Crystal; Space group; Theory; Bulk modulus [GPa]
TiSi5N8; P-6, #174; r2SCAN meta-GGA; 226
Zr3ScC2; P-3m1, #164; r2SCAN meta-GGA; 118
YTlCl6; P21/c, #14; r2SCAN+rVV10; 28
YGdRb2O4; P2/m, #10; r2SCAN+rVV10; 89
ScYSb; P4/nmm, #129; r2SCAN meta-GGA; 73
PtAgRbS3; P21/m, #11; r2SCAN meta-GGA; 36
Mg26LiSe26I; F-43m, #216; DFT (PBEsol); 45
Cu2MoTe4; I-43m; r2SCAN meta-GGA; 16
PdGeSb; P21/c; r2SCAN meta-GGA; 101
Nd6Mg3O2N2Se6F2; P-1; r2SCAN meta-GGA; 84
AlGaIn2As4; R3m, #160; r2SCAN+rVV10; 67
Au2ZnSiS4; P-42c, #112; r2SCAN+rVV10; 14
Ga2Pd2Rh4Mg3Sb; I4/mmm, #139; DFT (PBEsol); 148
TlHg2Ca4KC16; P3m1, #156; r2SCAN+rVV10; 69
Mo2SeS3; Pnma, #62; r2SCAN meta-GGA; 40
Hf5O9S; Pca21, #29; r2SCAN meta-GGA; 189